Simulation summary

TiAuTl (space group F-43m) / r²SCAN / isotropic aggregate VP: 3.676 km s⁻¹ / S-wave velocity of the polycrystalline material: 1.727 km s⁻¹ / Debye temperature (elastic): 208.5 K
monoclinic FrCuCl3 (space group C2/c, monoclinic), neutral Cu-site vacancy (V_Cu), 30-site supercell / r²SCAN / net magnetic moment of the simulation cell (spin only): 7 Bohr magnetons / largest on-site spin moment: 0.783 Bohr magnetons
triclinic Cu2HgBr3I (space group P1, triclinic), Se incorporated on the I sublattice (Se_I), sublattice concentration 1/5 / DD-RSH-CAM (remark: doubtful) / calculated widest DOS gap near the Fermi level EF: 2.292 eV / calculated energy of the lowest unoccupied state relative to the highest occupied state: 2.292 eV
monoclinic ordered GeSe0.75Te0.25 (space group Pm, monoclinic), neutral Se-on-Te antisite defect (Se_Te), 32 atoms per supercell, pure elements as reference / HSE06 (remark: doubtful: it includes the strain energy of another functional's geometry) / defect formation energy: -0.45 eV
tetragonal Cu2NiAsS4 (space group I-42m, tetragonal), (100) surface, film thickness 7.8 Å / HISS / WF: 5.34 eV
tetragonal Sc2NbZn (space group P4/mmm, tetragonal) / r²SCAN / lattice constant a: 3.125 angstrom / lattice constant c: 8.000 angstrom
trigonal ordered CaAuP0.5Sb0.5 (space group P3m1, trigonal) / PBEsol / lowest q = 0 optical phonon frequency ν_opt (minus sign if imaginary): 54.70 cm-1
cubic CaLaZnIn (space group F-43m, cubic), (110) surface, film thickness 5.3 Å / PBEsol / calculated band gap: 0.00 eV